DFT results

Within an independent-particle absorption spectrum (r2SCAN, shifted to HSE06's gap), Ag2CdSSiTe3 [No. 1] is found to have a theoretical blueshift of the optical absorption onset from the electronic band gap of 0.18 eV, a double refraction for 589 nm light of 0.146 and a n at 589 nm of 3.23.

Within r²SCAN, a (0001)-oriented surface of B2BaO6Zr [No. 167] is found to have an ionization energy of 4.2 eV.

SrBi2O4 [C2/m] was studied in HSE06, where its theoretical band gap equals 3.7 eV.

Within r²SCAN, CoTc2 [No. 63] is found to have a formation energy from the elements of 0.1 eV atom⁻¹.

Al8BiP7 [No. 216] was studied in r²SCAN, where its K0 equals 82 GPa.

scheelite O4SrW was studied in a fit to the RPA's screening (on r2SCAN's bands), where its range-separation parameter of the model dielectric function equals 1.40 Å⁻¹.

A (10-11)-oriented surface of Fe3Pt [No. 194] was studied in r²SCAN, where its surface energy σ equals 2.1 J m⁻².

Within r2SCAN with spin-orbit coupling, by independent particles and with the shift to HSE06's gap, at 589 nm, AgBiO8W2 [No. 12] (gap: HSE06, wavelength: 589, thickness: 500) is found to have an index of refraction at λ = 589 nm with spin–orbit interaction (if hν is below the direct bandgap) of 2.38 and an optical birefringence at λ = 589 nm (spin-orbit interaction included, provided ħω is below the direct bandgap) of 0.135.

Within r²SCAN, HfO6Si2 [No. 15] is found to have a ρ of 4.82 g/cc, an energy relative to the most stable decomposition products of 50 meV/atom and a cohesive energy (E_coh) of 6.90 eV atom⁻¹.

AlPd4 [No. 87] was studied in r²SCAN, where its magnetization M equals 0.0 μB per atom.

Within r2SCAN+rVV10, CdBe4Te5 [I-4] (temperature: 300) is found to have a largest principal value of the r2SCAN BTE lattice thermal conductivity tensor at 300 K of 12.01 W m⁻¹ K⁻¹, a lattice contribution to the thermal conductivity at 300 K (directional average, single isotope per element, r2SCAN + BTE) of 12.72 W m⁻¹ K⁻¹, a Γ_4ph/Γ_total of heat-carrying phonons at 300 K (r2SCAN, BTE) of 7.1 %, a phonon mean-free-path at a normalised accumulated thermal conductivity of 0.5 at 300 K (Peierls–Boltzmann equation, r²SCAN) of 191.4 nm, a r2SCAN-BTE κl ∥ a at 300 K of 12.01 W m⁻¹ K⁻¹ and a lattice thermal cond. κ_latt ∥ b (T = 300 K, r2SCAN, Boltzmann eq.) of 12.01 W m⁻¹ K⁻¹.

Within r²SCAN, half-Heusler RuSbTa is found to have a ρ of 11.51 g/cc, an energy relative to the most stable decomposition products of -134 meV/atom and a cohesive energy (E_coh) of 6.06 eV atom⁻¹.

Within r²SCAN, Fe3Rh [P4/mmm] is found to have a volume of 13 Å³/atom.

TiVO3 [R3c] (gap: own, wavelength: 365, period: 100, width: 30, height: 150) was studied in r2SCAN, with independent particles, where its n_film(365 nm) equals 2.18 and its extinction coefficient k of the film at 365 nm equals 0.43.

BiClF2 [No. 63] was studied in r2SCAN+rVV10, where its magnetization M equals 0.0 μB per atom.

Within r2SCAN+U+rVV10, Br6Li2Mo [No. 148] is found to have a magnetization M of 0.2 μB per atom.

oldhamite (CaS) was studied in PBE0, where its PBE0 band gap equals 4.11 eV. In experiments on it, the band gap is 4.4 eV.

Within r²SCAN, C3CdHf4 [No. 194] is found to have a ρ of 11.90 g/cc, an energy relative to the most stable decomposition products of 0 meV/atom, a cohesive energy (E_coh) of 7.05 eV atom⁻¹ and a density of states at the Fermi level of 0.20 per eV per atom.

Co2Si-type GeSr2 was studied in TASK, where its theoretical band gap equals 1.3 eV.

Mg8Ag [I4/mmm] was studied in r²SCAN, where its magnetization M equals 0.0 μB per atom.

Within r²SCAN, CuSb [P63/mmc] is found to have a r2SCAN electron-phonon resistivity at 300 K in the lowest-resistivity direction of 12.43 μΩ-cm, a resistivity anisotropy ρ_max/ρ_min (r2SCAN) of 1.05, a phonon contribution to the resistivity at 77 K (Ziman formula, r2SCAN meta-GGA) of 2.62 μΩ-cm, a r2SCAN phonon-limited TCR at 300 K of 0.345 % per K, a Drude momentum relaxation time at T = 300 K calculated with r²SCAN of 6.4 fs and a r2SCAN plasma frequency of 7.71 eV.

Within BSE on r2SCAN, H2O8Se2Zn [No. 14] is found to have a X-ray linear dichroism (XLD) at the oxygen K edge of 9.07 Mb and a BSE depth of the lowest-energy O K-edge XAS peak below the CBM of 2.8 eV.

MgCd2ZnSe4 [I-4] was studied in AMSET without the carriers' screening of phonons (r2SCAN's bands fitted to HSE06's, with spin-orbit coupling), where its Fröhlich scattering fraction for electrons in the impurity-free crystal at 600 K equals 96 %, its best-to-worst-axis S²σ ratio at 600 K from AMSET, at the electron concentration that maximizes the best-axis S²σ equals 1.0, its AMSET power factor at 600 K and optimal electron doping along the most favourable axis equals 3.7 μW/(cm K²), its σ (AMSET, ne = 10¹⁹ cm⁻³, T = 600 K) equals 130 S/cm and its μe (n = 10¹⁹ cm⁻³, 600 K, AMSET) equals 81 cm² V⁻¹ s⁻¹.

HfN2Sc2 [No. 166] was studied in r²SCAN, where its ρ equals 6.96 g/cc, its energy relative to the most stable decomposition products equals 70 meV/atom, its cohesive energy (E_coh) equals 6.50 eV atom⁻¹ and its density of states at the Fermi level equals 0.36 per eV per atom.